crystal; symmetry; functional; result
Ir4 Ni1 Pd1 Si4; C2/m, monoclinic; r²SCAN; "mean nearest-neighbour (NN) distance of nickel for a coordination number of 6 2.477 Å; mean nearest-neighbour (NN) distance of palladium for a coordination number of 6 2.538 Å"
NiMoAlB2; C2/m; r²SCAN; "mean nearest-neighbour (NN) distance of nickel for a coordination number of 6 2.305 Å; mean nearest-neighbour (NN) distance of molybdenum for a coordination number of 6 2.304 Å"